crystal; case; functional; remark; Ga IAO charge (ground state) [e]
SiO2 on the polar faces of GaN; "Ga atom (bonded to 3 N at 1.89 to 2.00 Å and 1 O at 2.01 Å; 2.2 Å from the defect's centre; 0.4 Å into the GaN from the interface at the N face (000-1) of GaN) at interstitial H (charge +1; 2.5 Å into the GaN from the interface at the N face (000-1) of GaN) in a stack"; HSE06 hybrid DFT; one small model of the interface; 0.88
bilayer of a-HfO2 on top of a-InGaZn4O7; "Ga atom (bonded to 4 O at 1.83 to 1.89 Å; 0.5 Å into the amorphous InGaZn4O7 from the interface) in a stack"; HSE06 hybrid DFT; one small model of the interface; 0.95
amorphous Al2O3 on β-Ga2O3(-201); "Ga atom (bonded to 4 O at 1.77 to 2.08 Å; 5.0 Å from the defect's centre; 0.1 Å into the β-Ga2O3 from the interface) at an O vacancy with added H (charge +3; 4.6 Å into the β-Ga2O3 from the interface) in a stack"; HSE06 hybrid DFT; "one small model of the interface; the glass has partly ordered; includes a wider rearrangement of the stack; atoms move off their sites; the passivant doesn't stay bonded at the defect"; 1.17
Al2O3 on GaN(0001); "Ga atom (bonded to 4 N at 1.93 to 1.96 Å; 1.7 Å into the GaN from the interface at the N face (000-1) of GaN) in a stack"; HSE06 hybrid DFT; "one small model of the interface; the glass has partly ordered"; 0.86
bilayer of a-HfO2 on top of a-InGa3Zn2O8; "Ga atom (bonded to 3 O at 1.82 to 1.87 Å and 1 N at 1.97 Å; bonded to the added N; 6.7 Å into the amorphous InGa3Zn2O8 from the interface) at an O vacancy with added N (charge +1; 6.7 Å into the amorphous InGa3Zn2O8 from the interface) in a stack"; HSE06 hybrid DFT; "one small model of the interface; includes a wider rearrangement of the stack"; 1.03
Al2O3-on-Al0.25Ga0.75N heterostructure with (0001) substrate orientation; "Ga atom (bonded to 3 N at 1.98 to 2.11 Å and 1 Ga at 2.68 Å; 1.8 Å from the defect's centre; 5.9 Å into the Al0.25Ga0.75N from the interface at the Ga face (0001) of Al0.25Ga0.75N) at an N vacancy (charge -1; 6.1 Å into the Al0.25Ga0.75N from the interface at the N face (000-1) of Al0.25Ga0.75N) in a stack"; HSE06 hybrid DFT; "one small model of the interface; the glass has partly ordered"; 0.53
Al2O3-on-In0.5Ga0.5As heterostructure with (110) substrate orientation; "Ga atom (bonded to 1 O at 2.12 Å and 3 As at 2.42 to 2.57 Å; 1.0 Å into the In0.5Ga0.5As from the interface) in a stack"; HSE06 hybrid DFT; "one small model of the interface; the alloy is an ordered stand-in"; 0.31
bilayer of a-Al2O3 on top of a-InGaZn4O7; "Ga atom (bonded to 4 O at 1.81 to 1.89 Å; 3.0 Å into the amorphous InGaZn4O7 from the interface) in a stack"; HSE06 hybrid DFT; one small model of the interface; 0.93
bilayer of a-Al2O3 on top of a-InGaZnO4; "Ga atom (bonded to 4 O at 1.86 to 1.93 Å and 1 F at 1.91 Å; bonded to the added F; 0.8 Å into the amorphous InGaZnO4 from the interface) at an O vacancy with added F (charge +1; 2.3 Å into the amorphous InGaZnO4 from the interface) in a stack"; HSE06 hybrid DFT; one small model of the interface; 1.18
Si3N4/Al0.25Ga0.75N (polar faces); "Ga atom (bonded to 4 N at 1.93 to 1.96 Å; 0.8 Å into the Al0.25Ga0.75N from the interface at the metal face (0001) of Al0.25Ga0.75N) in a stack"; HSE06 hybrid DFT; one small model of the interface; 0.86
Si3N4/GaN (polar faces); "Ga atom (bonded to 4 N at 1.94 to 1.95 Å; 5.9 Å into the GaN from the interface at the Ga face (0001) of GaN) in a stack"; HSE06 hybrid DFT; one small model of the interface; 0.85
pseudomorphic Al0.25Ga0.75N on GaN(0001); "Ga atom (bonded to 4 N at 1.92 to 1.95 Å; 3.8 Å from the defect's centre; 4.2 Å into the GaN from the interface at the N face (000-1) of GaN) at interstitial H (charge -1; 5.5 Å into the GaN from the interface at the Ga face (0001) of GaN) in a stack"; HSE06 hybrid DFT; "one small model of the interface; the alloy is an ordered stand-in"; 0.85
bilayer of a-Al2O3 on top of a-InGa3Zn2O8; "Ga atom (bonded to 4 O at 1.85 to 2.00 Å; 1.8 Å from the defect's centre; 0.8 Å into the amorphous Al2O3 from the interface) at an O vacancy with added 2 H (charge +4; 0.7 Å into the amorphous InGa3Zn2O8 from the interface) in a stack"; HSE06 hybrid DFT; "one small model of the interface; includes a wider rearrangement of the stack; the passivant doesn't stay bonded at the defect"; 1.16
a-SiO2/β-Ga2O3(010); "Ga atom (bonded to 6 O at 1.82 to 2.18 Å; 2.2 Å into the β-Ga2O3 from the interface) in a stack"; HSE06 hybrid DFT; one small model of the interface; 1.14
amorphous Al2O3 on amorphous In3GaZn2O8; "Ga atom (bonded to 4 O at 1.79 to 1.89 Å; 2.5 Å from the defect's centre; 0.7 Å into the amorphous In3GaZn2O8 from the interface) at an O vacancy with added H (charge +3; 2.2 Å into the amorphous In3GaZn2O8 from the interface) in a stack"; HSE06 hybrid DFT; "one small model of the interface; includes a wider rearrangement of the stack; atoms move off their sites; the passivant doesn't stay bonded at the defect"; 1.13
Al2O3 on Ga-terminated GaAs(001); "Ga atom (bonded to 3 O at 1.93 to 2.09 Å and 2 As at 2.58 to 2.64 Å; 0.1 Å into the GaAs from the interface) in a stack"; HSE06 hybrid DFT; one small model of the interface; 0.82
pseudomorphic In0.5Ga0.5P/GaAs(001); "Ga atom (bonded to 4 As at 2.45 Å; 9.2 Å into the GaAs from the interface) in a stack"; HSE06 hybrid DFT; "one small model of the interface; the alloy is an ordered stand-in"; 0.08
amorphous SiO2 on amorphous InGaZnO4 (model 2); "Ga atom (bonded to 3 O at 1.80 to 1.83 Å and 1 F at 1.86 Å; bonded to the added F; 3.6 Å into the amorphous InGaZnO4 from the interface) at an O vacancy with added 2 F (charge 0; 2.9 Å into the amorphous InGaZnO4 from the interface) in a stack"; HSE06 hybrid DFT; "one small model of the interface; includes a wider rearrangement of the stack"; 1.12